Computed values

LuCu2(1 0 1) (No. 74), terminated by 2 Cu over Lu by DFT (r2SCAN) -> electron work function 4.30 eV